low-density a-InGaZnO$_4$ model with ρ = 5.53 g·cm⁻³, In atom (bonded to 5 O; 3.89 Å from the defect) at an O vacancy holding one H (charge +1; as H on metal; the missing O was bonded to 1 Ga and 2 Zn; nearest metals Ga at 1.7 Å, Zn at 2.0 Å, Ga at 3.0 Å, Zn at 3.1 Å and Ga at 3.7 Å) / HSE06 on r2SCAN geometries (remark: such values missed their lab check, which had only other elements; a learned potential made the glass) / quadrupole coupling C_Q of ¹¹⁵In: 173 MHz